Simulation summary

amorphous InGaZnO4 (cooled at 270 K/ps), O atom (neighbours In at 2.09 Å (which has 3 O), In at 2.20 Å (5 O), In at 2.30 Å (6 O); 3.23 Å from the defect) at an O vacancy (charge 0; the missing O was bonded to 3 In and 1 Ga; nearest metals In at 1.5 Å, In at 2.1 Å, In at 2.4 Å, Ga at 2.8 Å and In at 3.7 Å) by r2SCAN with half a core hole (remark: such values missed their lab check; a learned potential made the glass) → defect-induced shift of the same atom's O K-edge onset -0.52 eV, shift in the center of gravity of the O K-edge absorption relative to the same atom without the defect -0.42 eV
amorphous In-Ga-Zn oxide (In:Ga:Zn = 2:3:1), O atom (of a hydroxyl; neighbours Ga at 1.86 Å (which has 4 O), In at 2.11 Å (6 O); H at 1.023 Å; 1.02 Å from the defect) at interstitial H (charge +1; as a hydroxyl; nearest metals Ga at 2.3 Å, In at 2.6 Å, In at 2.7 Å, In at 2.9 Å and In at 2.9 Å) by r2SCAN with a full core hole (remark: such values missed their lab check; a learned potential made the glass) → defect-induced shift of the same atom's O K-edge onset 1.22 eV, shift in the center of gravity of the O K-edge absorption relative to the same atom without the defect 0.91 eV
non-crystalline In-Zn oxide of metal composition In:Zn = 1:2, O atom (neighbours Zn at 1.98 Å (which has 4 O), In at 2.06 Å (5 O), In at 2.10 Å (5 O); 2.53 Å from the defect) at an O vacancy (charge 0; the missing O was bonded to 2 In and 2 Zn; nearest metals In at 2.0 Å, Zn at 2.0 Å, Zn at 2.1 Å, In at 2.4 Å and Zn at 3.4 Å) by LAK with a full core hole on r2SCAN geometries (remark: such values missed their lab check; a learned potential made the glass; it may ionize in a larger cell) → defect-induced shift of the same atom's O K-edge onset -0.11 eV, shift in the center of gravity of the O K-edge absorption relative to the same atom without the defect -0.12 eV